Mg3STe2 (P-3m1, #164), +1% biaxial strain in the (10-10) plane / PET-OMAD-S+D3(BJ) (machine-learned potential) / lowest optical phonon at the zone centre (negative if imaginary) 75.98 cm⁻¹
WV2Ru5 intermetallic (Fmm2, #42) / DFT-PBEsol / phonon-limited resistivity at 300 K 49.5 μΩ cm
Se (R-3, #148) / PET-OMat-S+D3(BJ) (machine-learned potential) / energy relative to the P3121 structure 28.98 meV/atom
tungsten vanadium telluride (WVTe4) (Amm2, #38) / rVV10 / net magnetic moment 0.16 μB/atom
ordered K0.5Na1.5O (P-4m2, #115) / DSH / calculated band gap 4.88 eV
ordered Mg0.8Zn0.2O (R-3m, #166) / PET-OMAD-S (machine-learned potential) / shear modulus (Hill average) 109.6 GPa / Young's modulus (Hill average) 270.8 GPa / elastic constant C11 339.2 GPa / elastic constant C12 94.07 GPa / elastic constant C13 79.96 GPa / elastic constant C33 350.6 GPa
1T-NbSe2 / DFT (LDA) / density of states within about 0.2 eV of the Fermi level 0.526 states/eV per atom / mean Fermi velocity 5.358 10⁵ m/s
In2Al2NP3 (Pmm2, #25), -1.5% uniaxial strain along [010] / vdW-DF-cx / calculated smallest direct gap 0.286 eV
Zr2PtAl3 intermetallic (Cmmm, #65) / PET-OMat-S (machine-learned potential) / formation energy -0.67 eV/atom
iron selenide (Fe2Se3) (R-3c, #167) / DFT-PBEsol / formation energy -0.33 eV/atom
LaInN (P4/nmm) / DFT-HSE06 / formation energy -0.62 eV/atom
Y2Ni2Al intermetallic (Immm, #71), on the lattice of Er2Ni2Al / SevenNet-l3i5 (machine-learned potential) (remark: without LO-TO splitting) / highest zone-center phonon frequency 293 cm-1
Ti3Zn (Pm-3n) / DFT-PBEsol / volume 15.5 Å³/atom
tantalum tungsten molybdenum phosphide (TaWMoP3) (R3, #146) / r²SCAN+D3(BJ)-ATM / formation energy -0.74 eV/atom
TaNbAg3 intermetallic (Cmcm, #63) / DFT-r2SCAN (remark: doubtful) / density of states within about 0.2 eV of the Fermi level 0.804 states/eV per atom
PbCd4Te2Se3 (Cm, #8) / mBEEF / calculated band gap 1.61 eV